HfInRu2 [P4/mmm] by r²SCAN -> density of states at the Fermi level with spin-orbit coupling 0.51 per eV per atom
Fe3Pt5 [C2/c] by r²SCAN -> density of states at the Fermi level with spin-orbit coupling 0.52 per eV per atom, cohesive energy including spin-orbit coupling 5.20 eV per atom
CoNiSb6 [C2/m] by r²SCAN -> density of states at the Fermi level with spin-orbit coupling 0.40 per eV per atom
TbPt2Si2 [I4/mmm] by r²SCAN -> density of states at the Fermi level with spin-orbit coupling 0.51 per eV per atom
CeNaSn [P63/mmc] by r²SCAN -> density of states at the Fermi level with spin-orbit coupling 0.14 per eV per atom
ScPd2Pt [P4/mmm] by r²SCAN -> density of states at the Fermi level with spin-orbit coupling 0.62 per eV per atom
Sn4Sr3Zn4 [Immm] by r²SCAN -> density of states at the Fermi level with spin-orbit coupling 0.26 per eV per atom
CrSe2Sn [R-3m] by r²SCAN -> density of states at the Fermi level with spin-orbit coupling 0.29 per eV per atom
Hf3N4Sr [P63/mmc] by r²SCAN -> density of states at the Fermi level with spin-orbit coupling 0.20 per eV per atom
Sc6Te3SeS2 [C2/m] by r²SCAN -> density of states at the Fermi level with spin-orbit coupling 0.39 per eV per atom
Eu4AmO(BO3)3 [Cm] by r²SCAN -> density of states at the Fermi level with spin-orbit coupling 0.94 per eV per atom
Ge3Pd4PtSr2 [P-4m2] by r²SCAN -> density of states at the Fermi level with spin-orbit coupling 0.58 per eV per atom
BiInSn4 [C2/m] by r²SCAN -> density of states at the Fermi level with spin-orbit coupling 0.49 per eV per atom
Ce3P6Pu2Th [C2/m] by r²SCAN -> density of states at the Fermi level with spin-orbit coupling 1.00 per eV per atom
Au3Pd2Sc3 [P-62m] by r²SCAN -> density of states at the Fermi level with spin-orbit coupling 0.68 per eV per atom
GaSe2Te3Y6 [C2/m] by r2SCAN+rVV10 -> density of states at the Fermi level with spin-orbit coupling 0.39 per eV per atom